Calculated properties

H in place of one Nb atom 4.6 Å below the Nb(110) surface, H sits at the side of the vacancy, whose formation is included
functional: r²SCAN+rVV10 on rescaled rev-vdW-DF2 geometries
remark: the same calculation in rev-vdW-DF2 missed its lab check on pure metals
substitution energy (H taken from gaseous ½ H2, Nb returned to solid Nb): 2.05 eV

Pd_Rh substitutional defect 3.3 Å beneath the Si-terminated MnP-type RhSi(011) surface, shortest axis b, longest axis c
functional: rev-vdW-DF2
remark: this method missed its lab check on pure metals
substitution energy (Pd taken from solid Pd, Rh returned to solid Rh): 0.37 eV

one Nb atom filling a monovacancy 4.5 Å beneath the Pd(111) surface
functional: BEEF-vdW on rescaled rev-vdW-DF2 geometries
remark: the same calculation in rev-vdW-DF2 missed its lab check on pure metals
substitution energy (Nb taken from solid Nb, Pd returned to solid Pd): -2.67 eV

Rh in place of one Ti atom 0.8 Å below the Si/Ti-terminated TiSi(210) surface, axes b < c < a
functional: RPBE on rescaled rev-vdW-DF2 geometries
remark: the same calculation in rev-vdW-DF2 missed its lab check on pure metals
substitution energy (Rh taken from solid Rh, Ti returned to solid Ti): 0.39 eV
segregation energy (from the like site 5.1 Å deep, negative if this site is favored): -0.71 eV

one H atom replacing one Si atom 0.4 Å under the Si-terminated (021) face of ZrSi$_2$, axes c < a < b, H sits at the side of the vacancy, whose formation is included
functional: RPBE on rescaled rev-vdW-DF2 geometries
remark: the same calculation in rev-vdW-DF2 missed its lab check on pure metals
substitution energy (H taken from gaseous ½ H2, Si returned to solid Si): 0.66 eV
segregation energy (from the like site 5.3 Å deep, negative if this site is favored): -1.50 eV

Sn in place of one Si atom in the top plane of the Si/Ti-terminated C54-TiSi2(131) surface, axes a < b < c
functional: RPBE on rescaled rev-vdW-DF2 geometries
remark: the same calculation in rev-vdW-DF2 missed its lab check on pure metals
substitution energy (Sn taken from solid α-Sn, Si returned to solid Si): -0.02 eV
segregation energy (from the like site 4.6 Å deep, negative if this site is favored): -1.45 eV

H_Ru defect 2.1 Å beneath the Al/Ru-terminated (110) surface of RuAl, including vacancy formation, with H sitting at the side of the vacancy
functional: RPBE on rescaled rev-vdW-DF2 geometries
remark: the same calculation in rev-vdW-DF2 missed its lab check on pure metals
substitution energy (H taken from gaseous ½ H2, Ru returned to solid Ru): 1.17 eV
segregation energy (from the like site 4.2 Å deep, negative if this site is favored): -0.45 eV

Sc_Co defect 4.1 Å beneath the Al/Co-terminated (110) surface of CoAl
functional: r²SCAN+rVV10 on rescaled rev-vdW-DF2 geometries
remark: the same calculation in rev-vdW-DF2 missed its lab check on pure metals; the slab may have a lower magnetic state
substitution energy (Sc taken from solid Sc, Co returned to ferromagnetic solid Co): 2.43 eV

NbSi$_2$(10$\bar{1}$2) slab with one Ir atom substituted at the Nb site 0.7 Å below its Si-terminated surface
functional: rev-vdW-DF2
remark: this method missed its lab check on pure metals
substitution energy (Ir taken from solid Ir, Nb returned to solid Nb): -0.19 eV
segregation energy (from the like site 4.1 Å deep, negative if this site is favored): -1.22 eV

Ta on Cu's site in amorphous Cu50Zr50, mean over sites
functional: RPBE on r²SCAN geometries
remark: not checked against measurements; a learned potential made the glass
substitution energy (against bulk Ta and bulk Cu): 1.10 eV

Ti on W's site in amorphous Ru46W28N26, mean over sites
functional: DFT (r2SCAN)
remark: not checked against measurements; a learned potential made the glass; only 2 sites gave a value
substitution energy (against bulk Ti and bulk W): -2.07 eV

Sc_Ir defect 0.3 Å beneath the Al/Ir-terminated (110) surface of IrAl
functional: BEEF-vdW on rescaled rev-vdW-DF2 geometries
remark: the same calculation in rev-vdW-DF2 missed its lab check on pure metals
substitution energy (Sc taken from solid Sc, Ir returned to solid Ir): -0.18 eV
segregation energy (from the like site 4.4 Å deep, negative if this site is favored): -1.55 eV

substitutional scandium impurity on a host site 4.0 Å below the stepped (321) face of molybdenum
functional: BEEF-vdW on rescaled rev-vdW-DF2 geometries
remark: the same calculation in rev-vdW-DF2 missed its lab check on pure metals
substitution energy (Sc taken from solid Sc, Mo returned to solid Mo): -0.14 eV

Nb_W in a-Ru$_{46}$W$_{28}$N$_{26}$, arithmetic mean over sites
functional: DFT (r2SCAN)
remark: not checked against measurements; a learned potential made the glass; only 2 sites gave a value
substitution energy (against bulk Nb and bulk W): -1.29 eV

one Ni atom filling a monovacancy 4.4 Å beneath the Ru(10$\bar{1}$1) surface
functional: BEEF-vdW on rescaled rev-vdW-DF2 geometries
remark: the same calculation in rev-vdW-DF2 missed its lab check on pure metals
substitution energy (Ni taken from ferromagnetic solid Ni, Ru returned to solid Ru): 0.36 eV

Rh_W defect 5.1 Å beneath the Si-terminated surface of tetragonal WSi$_2$(112)
functional: RPBE on rescaled rev-vdW-DF2 geometries
remark: the same calculation in rev-vdW-DF2 missed its lab check on pure metals
substitution energy (Rh taken from solid Rh, W returned to solid W): 0.04 eV